DFT results

Crystal & System & Theory & Remark & Result \\
\hline
an extra C atom in amorphous Ru70Ta30 & mean over cells, without zero-point energy & PBEsol on rescaled r²SCAN geometries & not checked against measurements; for H in metallic glasses such barriers are mostly above the measured ones; a learned potential made the glass & Ea,perm per atom (diamond reference) 1.03 eV; Ea for diffusion 1.29 eV \\
additional He atom in a-TaN & ensemble average over cells, no zero-point contribution & PBEsol on rescaled r²SCAN geometries & not checked against measurements; one hop may have a higher saddle; an unconverged hop may be higher; the chain of hops may not join up in DFT; for H in metallic glasses such barriers are mostly above the measured ones; a learned potential made the glass & permeation activation energy E_perm per helium atom, from the gas phase 3.69 eV; Ea for diffusion 3.01 eV \\
additional He atom in a-TiN & ensemble average over cells, no zero-point contribution & PBEsol on rescaled r²SCAN geometries & not checked against measurements; for H in metallic glasses such barriers are mostly above the measured ones; a learned potential made the glass & permeation activation energy E_perm per helium atom, from the gas phase 2.89 eV; Ea for diffusion 2.04 eV \\